DFT results

- Ti on Hf's site in a stack of orthorhombic Hf0.5Zr0.5O2 between TiN(111) electrodes with 5.6 more O per nm², 7.7 Å from the electrode's outer plane at interface 1, in the orthorhombic Hf0.5Zr0.5O2, at a site bonded to 7 O, 6.3×10¹³ per cm²: DFT-r2SCAN (remark: one site in one model) nearest-neighbour distance of the Ti atom (Ti–O) 2.03 angstrom